Simulation summary

compound  case  method  remark  result
a-InGaO (In:Ga = 1:1)  108 O atoms, non-defective cell, melt-quench realization 1  r²SCAN  not checked against measurements; a learned potential made the glass  atom-to-atom spread (1σ) of the initial-state O 1s shift 0.37 eV; minimum initial-state O 1s binding energy shift relative to the mean -0.69 eV; maximum initial-state O 1s binding-energy shift relative to the mean over these atoms 0.97 eV
TiN(001)/a-HfO2/TiN(001) stack  mean line of the regular O atoms 3 to 5.5 Å from the metal in the amorphous HfO2 in a stack  PBEsol on r2SCAN geometries  one small model of the interface; the stack has a lower, rebuilt form  standard deviation of per-atom O 1s shifts in the initial-state approximation 0.25 eV
amorphous Al2O3 between Mo(110) electrodes with 6.2 more O per nm²  mean line of the regular O atoms 3 to 5.5 Å from the metal in the amorphous Al2O3 in a stack  PBEsol on r2SCAN geometries  one small model of the interface; the stack has a lower, rebuilt form  standard deviation of per-atom O 1s shifts in the initial-state approximation 0.45 eV
amorphous-phase In2O3  108 O atoms, non-defective cell, melt-quench realization 3  r²SCAN  not checked against measurements; a learned potential made the glass  atom-to-atom spread (1σ) of the initial-state O 1s shift 0.33 eV; minimum initial-state O 1s binding energy shift relative to the mean -0.73 eV; maximum initial-state O 1s binding-energy shift relative to the mean over these atoms 0.77 eV